First-principles data

RPBE at r2SCAN's lattice run on monoclinic InGaZnO₄ [No. 10], V_In–Si_Ga pair, row-ordered Ga/Zn, charge state -2, C1 symmetry finished: average Si–O bond length over 4 bonds to the defect Si = 1.660 Å
PBEsol at r2SCAN's lattice run on monoclinic HfO₂, Sn_Hf–Si_Hf pair, charge state +1, C1 symmetry finished: average Si–O bond length over 4 bonds to the defect Si = 1.675 Å